Calculated properties

Within hybrid DFT (HSE06), Sr2ZrSnO6 (space group Pm) is found to have an atomic volume of 18.5 Å³ per atom. In2Al2As3Sb (space group R3m) (+1% uniaxial strain along [1-100]) was studied in SG4, where its atomic volume equals 26.9 Å³ per atom. Li5HF4 (space group R-3m) was studied in RS-DDH, where its calculated minimum direct band gap equals 9.322 eV. Sr2PtAl (space group R3m) was studied in optB88-vdW, where its mean density of states in a window of roughly ±0.2 eV centred on E_F equals 0.823 states/eV per atom, its average band velocity magnitude at E_F equals 4.184 10⁵ m/s, its Voigt–Reuss–Hill shear modulus equals 7.76 GPa, its VRH-averaged elastic modulus E equals 21.34 GPa, its elastic stiffness constant C11 equals 52.00 GPa and its elastic stiffness constant C12 equals 36.70 GPa. FeNbO4 (space group Pnc2) was studied in r2SCAN+SOC (remark: not the ground state), where its magnetization M equals 0.83 Bohr magnetons per atom. Within HSE06+BSE, AlB2N3 (space group P-4m2) is found to have a n(589 nm) with excitonic effects of 2.188. Y2GaAg (space group Fm-3m) was studied in r2SCAN+SOC, where its atomic volume equals 23.4 Å³ per atom. Sc4Sb3Se (space group Pmm2) was studied in DFT (r2SCAN), where its mean density of states in a window of roughly ±0.2 eV centred on E_F equals 0.399 states/eV per atom.